{"compound": "crystalline InGaZnO4 (R3m) at a substitutional Al doping level of 1.4×10²¹/cm³ (Zn-site fraction 11.1%)", "system": "Ga and Zn ordered into separate layers, periodic impurities in the neutral charge state, lattice vectors from r2SCAN before doping, SOC off", "method": "DFT-r2SCAN", "remark": "the same calculation in HSE06 missed its lab check", "calculated ΔE_g (undoped host, same electron density, jellium background) [eV]": -0.002, "optical band gap widening (undoped host, same electron concentration, jellium background) [eV]": 1.355, "optical mass of the pristine host at the same free-electron density with compensating jellium [m_0]": 0.465, "unscreened plasma energy ħω_p of the undoped host at the same electron density in jellium [eV]": 2.01}
{"compound": "GaN (P63mc) with Si on 6.25% of the Ga sites (2.7×10²¹ cm⁻³)", "system": "periodic array of neutral dopants, at the undoped r2SCAN lattice, no spin-orbit coupling", "method": "HSE06 on r2SCAN geometries", "remark": "this method missed its lab check", "calculated ΔE_g (undoped host, same electron density, jellium background) [eV]": -0.260, "optical band gap widening (undoped host, same electron concentration, jellium background) [eV]": 2.071, "optical mass of the pristine host at the same free-electron density with compensating jellium [m_0]": 0.590, "unscreened plasma energy ħω_p of the undoped host at the same electron density in jellium [eV]": 2.53}
{"compound": "SiGe:P (F-43m, N_P = 8.7×10²⁰ cm⁻³, 3.7% of Si sites)", "system": "ordered alloy, neutral dopants in a periodic supercell, undoped r2SCAN lattice parameters, without SOC", "method": "DFT-r2SCAN", "remark": "the same calculation in HSE06 missed its lab check", "calculated ΔE_g (undoped host, same electron density, jellium background) [eV]": -0.010, "optical mass of the pristine host at the same free-electron density with compensating jellium [m_0]": 0.376, "unscreened plasma energy ħω_p of the undoped host at the same electron density in jellium [eV]": 1.78}
{"compound": "Si3Ge (space group P-4m2) in which As replaces 1.56% of the Ge atoms (1.9×10²⁰ cm⁻³)", "system": "ordered alloy, neutral dopants in a periodic supercell, undoped r2SCAN lattice parameters, without SOC", "method": "LAK on r2SCAN geometries", "remark": "the same calculation in HSE06 missed its lab check", "calculated ΔE_g (undoped host, same electron density, jellium background) [eV]": 0.002}
{"compound": "Zn-doped GaN (P63mc, 2.78% of Ga sites substituted, 1.2×10²¹ cm⁻³)", "system": "neutral dopants in a periodic supercell, undoped r2SCAN lattice parameters, without SOC", "method": "DFT-r2SCAN", "remark": "the same calculation in HSE06 missed its lab check", "calculated ΔE_g (undoped host, same hole density, jellium background) [eV]": 0.029, "upward shift of the absorption onset energy (pristine host, same hole density, uniform neutralising background) [eV]": 0.312, "hole optical mass in the jellium-doped pure host at equal carrier density [m_0]": 1.46, "ħω_p (unscreened, undoped host with jellium background, equal hole density) [eV]": 1.07}
{"compound": "SiGe (F-43m) with Sb on 1.56% of the Si sites (3.7×10²⁰ cm⁻³)", "system": "ordered alloy, periodic array of neutral dopants, at the undoped r2SCAN lattice, no spin-orbit coupling", "method": "LAK on r2SCAN geometries", "remark": "the same calculation in HSE06 missed its lab check", "calculated ΔE_g (undoped host, same electron density, jellium background) [eV]": -0.001, "optical mass of the pristine host at the same free-electron density with compensating jellium [m_0]": 0.338, "unscreened plasma energy ħω_p of the undoped host at the same electron density in jellium [eV]": 1.22}
{"compound": "β polymorph of Ga2O3 (C2/m) with 9.5×10²⁰ tin atoms per cm³ in place of 2.5% of its gallium atoms", "system": "periodically repeated neutral dopants, site with 6 O neighbors, r2SCAN lattice constants of the pristine host, no SOC", "method": "LAK on r2SCAN geometries", "remark": "the same calculation in HSE06 missed its lab check", "calculated ΔE_g (undoped host, same electron density, jellium background) [eV]": -0.005, "optical band gap widening (undoped host, same electron concentration, jellium background) [eV]": 1.024, "optical mass of the pristine host at the same free-electron density with compensating jellium [m_0]": 0.427, "unscreened plasma energy ħω_p of the undoped host at the same electron density in jellium [eV]": 1.75}
{"compound": "SiGe (F-43m) with B on 3.7% of the Si sites (8.7×10²⁰ cm⁻³)", "system": "ordered alloy, periodic array of neutral dopants, at the undoped r2SCAN lattice, no spin-orbit coupling", "method": "LAK on r2SCAN geometries", "remark": "the same calculation in HSE06 missed its lab check", "calculated ΔE_g (undoped host, same hole density, jellium background) [eV]": 0.018, "hole optical mass in the jellium-doped pure host at equal carrier density [m_0]": 0.343, "ħω_p (unscreened, undoped host with jellium background, equal hole density) [eV]": 1.87}
{"compound": "Ge-doped GaN (P63mc, 6.25% of Ga sites substituted, 2.7×10²¹ cm⁻³)", "system": "neutral dopants in a periodic supercell, undoped r2SCAN lattice parameters, without SOC", "method": "LAK on r2SCAN geometries", "remark": "the same calculation in HSE06 missed its lab check", "calculated ΔE_g (undoped host, same electron density, jellium background) [eV]": -0.051, "optical band gap widening (undoped host, same electron concentration, jellium background) [eV]": 2.135, "optical mass of the pristine host at the same free-electron density with compensating jellium [m_0]": 0.625, "unscreened plasma energy ħω_p of the undoped host at the same electron density in jellium [eV]": 2.46}
{"compound": "Cl-doped In2O3 (Ia-3, 4.17% of O sites substituted, 1.9×10²¹ cm⁻³)", "system": "neutral dopants in a periodic supercell, undoped r2SCAN lattice parameters, without SOC", "method": "HSE06 on r2SCAN geometries", "remark": "this method missed its lab check", "calculated ΔE_g (undoped host, same electron density, jellium background) [eV]": -0.203, "optical band gap widening (undoped host, same electron concentration, jellium background) [eV]": 1.597, "optical mass of the pristine host at the same free-electron density with compensating jellium [m_0]": 0.428, "unscreened plasma energy ħω_p of the undoped host at the same electron density in jellium [eV]": 2.48}
{"compound": "InAs:Si (F-43m, [Si] = 1.1×10²¹ cm⁻³, 6.25% of the In sublattice)", "system": "periodic impurity array (q = 0), undoped r2SCAN+rVV10 latt. params., w/o SOC", "method": "TASK on r2SCAN geometries", "remark": "the same calculation in HSE06 missed its lab check", "calculated ΔE_g (undoped host, same electron density, jellium background) [eV]": -0.037}
{"compound": "Ge-doped ZnO (P63mc, 2.78% of Zn sites substituted, 1.2×10²¹ cm⁻³)", "system": "neutral dopants in a periodic supercell, undoped r2SCAN lattice parameters, without SOC", "method": "DFT-r2SCAN", "remark": "the same calculation in HSE06 missed its lab check", "calculated ΔE_g (undoped host, same electron density, jellium background) [eV]": -0.050, "optical band gap widening (undoped host, same electron concentration, jellium background) [eV]": 1.854, "optical mass of the pristine host at the same free-electron density with compensating jellium [m_0]": 0.565, "unscreened plasma energy ħω_p of the undoped host at the same electron density in jellium [eV]": 2.40}
{"compound": "2H-WS2 (P63/mmc) with 6.25% of the S atoms replaced by Br (2.3×10²¹ cm⁻³)", "system": "layered bulk, neutral dopants in a periodic supercell, undoped r2SCAN+rVV10 lattice parameters, without SOC", "method": "r2SCAN on r2SCAN+rVV10 geometries", "remark": "the same calculation in HSE06 missed its lab check", "calculated ΔE_g (undoped host, same electron density, jellium background) [eV]": -0.011}
{"compound": "SiGe:Sb (F-43m, N_Sb = 8.7×10²⁰ cm⁻³, 3.7% of Si sites)", "system": "ordered alloy, neutral dopants in a periodic supercell, undoped r2SCAN lattice parameters, without SOC", "method": "HSE06 on r2SCAN geometries", "remark": "this method missed its lab check", "calculated ΔE_g (undoped host, same electron density, jellium background) [eV]": -0.036, "optical mass of the pristine host at the same free-electron density with compensating jellium [m_0]": 0.361, "unscreened plasma energy ħω_p of the undoped host at the same electron density in jellium [eV]": 1.82}
{"compound": "SiGe:Ga (F-43m, N_Ga = 3.7×10²⁰ cm⁻³, 1.56% of Si sites)", "system": "ordered alloy, neutral dopants in a periodic supercell, undoped r2SCAN lattice parameters, without SOC", "method": "LAK on r2SCAN geometries", "remark": "the same calculation in HSE06 missed its lab check", "calculated ΔE_g (undoped host, same hole density, jellium background) [eV]": 0.007, "hole optical mass in the jellium-doped pure host at equal carrier density [m_0]": 0.314, "ħω_p (unscreened, undoped host with jellium background, equal hole density) [eV]": 1.27}
{"compound": "As-doped Si (Fd-3m, 2.3×10²⁰ cm⁻³, 0.463 at.% substitutional As)", "system": "neutral dopants in a periodic supercell, undoped r2SCAN lattice parameters, without SOC", "method": "LAK on r2SCAN geometries", "remark": "the same calculation in HSE06 missed its lab check", "calculated ΔE_g (undoped host, same electron density, jellium background) [eV]": -0.001, "optical mass of the pristine host at the same free-electron density with compensating jellium [m_0]": 0.317, "unscreened plasma energy ħω_p of the undoped host at the same electron density in jellium [eV]": 0.999}
{"compound": "GaAs:Se (F-43m, N_Se = 8.1×10²⁰ cm⁻³, 3.7% of As sites)", "system": "neutral dopants in a periodic supercell, undoped r2SCAN lattice parameters, without SOC", "method": "LAK on r2SCAN geometries", "remark": "the same calculation in HSE06 missed its lab check", "calculated ΔE_g (undoped host, same electron density, jellium background) [eV]": -0.008}
{"compound": "InP:Mg (F-43m, N_Mg = 6.1×10²⁰ cm⁻³, 3.12% of In sites)", "system": "periodic impurity array (q = 0), undoped r2SCAN+rVV10 latt. params., w/o SOC", "method": "DFT-r2SCAN", "remark": "the same calculation in HSE06 missed its lab check", "calculated ΔE_g (undoped host, same hole density, jellium background) [eV]": 0.012, "upward shift of the absorption onset energy (pristine host, same hole density, uniform neutralising background) [eV]": 0.336, "hole optical mass in the jellium-doped pure host at equal carrier density [m_0]": 0.515, "ħω_p (unscreened, undoped host with jellium background, equal hole density) [eV]": 1.28}
{"compound": "As-doped Ge (Fd-3m, 6.8×10²⁰ cm⁻³, 1.56 at.% substitutional As)", "system": "periodic dopants in charge state q = 0, undoped lattice parameters from r2SCAN, w/o SOC, CB edge taken as E_c(L)", "method": "DFT-r2SCAN", "remark": "the same calculation in HSE06 missed its lab check; the band edge that is followed isn't the host's outermost in this method", "calculated ΔE_g (undoped host, same electron density, jellium background) [eV]": -0.007}
{"compound": "Si3Ge (space group P-4m2) in which As replaces 0.694% of the Si atoms (2.5×10²⁰ cm⁻³)", "system": "ordered alloy, periodic array of neutral dopants, site beside 2 Si and 2 Ge, at the undoped r2SCAN lattice, site symmetry mm2, no spin-orbit coupling", "method": "DFT-r2SCAN", "remark": "the same calculation in HSE06 missed its lab check; another form is close in energy, and other methods may prefer it", "calculated ΔE_g (undoped host, same electron density, jellium background) [eV]": 0.000}
{"compound": "Si (Fd-3m) with Ga on 1.85% of the Si sites (9.2×10²⁰ cm⁻³)", "system": "periodic array of neutral dopants, at the undoped r2SCAN lattice, no spin-orbit coupling", "method": "DFT-r2SCAN", "remark": "the same calculation in HSE06 missed its lab check", "calculated ΔE_g (undoped host, same hole density, jellium background) [eV]": 0.019, "hole optical mass in the jellium-doped pure host at equal carrier density [m_0]": 0.373, "ħω_p (unscreened, undoped host with jellium background, equal hole density) [eV]": 1.84}
{"compound": "InP:Si (F-43m, N_Si = 3.1×10²⁰ cm⁻³, 1.56% of In sites)", "system": "periodic impurity array (q = 0), undoped r2SCAN+rVV10 latt. params., w/o SOC", "method": "DFT-r2SCAN", "remark": "the same calculation in HSE06 missed its lab check", "calculated ΔE_g (undoped host, same electron density, jellium background) [eV]": -0.005}
{"compound": "Bi-doped Ge (Fd-3m, 6.8×10²⁰ cm⁻³, 1.56 at.% substitutional Bi)", "system": "periodic dopants in charge state q = 0, undoped lattice parameters from r2SCAN, w/o SOC, CB edge taken as E_c(L)", "method": "LAK on r2SCAN geometries", "remark": "the same calculation in HSE06 missed its lab check", "calculated ΔE_g (undoped host, same electron density, jellium background) [eV]": -0.007}
{"compound": "β polymorph of Ga2O3 (C2/m) with 6.3×10²⁰ zirconium atoms per cm³ in place of 1.67% of its gallium atoms", "system": "periodically repeated neutral dopants, site with 6 O neighbors, r2SCAN lattice constants of the pristine host, no SOC", "method": "TASK on r2SCAN geometries", "remark": "the same calculation in HSE06 missed its lab check", "calculated ΔE_g (undoped host, same electron density, jellium background) [eV]": -0.024, "optical band gap widening (undoped host, same electron concentration, jellium background) [eV]": 0.761, "optical mass of the pristine host at the same free-electron density with compensating jellium [m_0]": 0.405, "unscreened plasma energy ħω_p of the undoped host at the same electron density in jellium [eV]": 1.47}